According to r2SCAN, CaAu2Al2 intermetallic (I4/mmm, #139) has a magnitude of e²qQ/h at the Au site of 76.3 MHz and a highest nuclear quadrupole resonance frequency of gold of 38.1 MHz.